DFT results

1. Sc$_{2}$B$_{3}$C (Cmcm), (010)-oriented surface: DFT-r2SCAN work function Φ 4.55 eV
2. AgCuPt$_{2}$ (R$\bar{3}$m), (10$\bar{1}$7)-oriented surface: r2SCAN+rVV10 work function Φ 5.06 eV
3. SnRu$_{2}$LaN (Cmcm), (112)-oriented surface: DFT-r2SCAN work function Φ 3.68 eV
4. AlGa$_{2}$Co (Cmcm), (131)-oriented surface: DFT-r2SCAN work function Φ 4.40 eV
5. La$_{3}$CS$_{2}$ (I4/mmm), (110)-oriented surface: r2SCAN+rVV10 work function Φ 2.21 eV
6. Mn3NiSb3 (Pnma), (001) surface: DFT-r2SCAN work function Φ 4.55 eV
7. ZrTiN2 (P63/mmc), (10-11) surface: DFT-r2SCAN work function Φ 3.46 eV
8. NiPrGe$_{2}$ (Cmcm), (131)-oriented surface, NM calculation: DFT-r2SCAN work function Φ 3.86 eV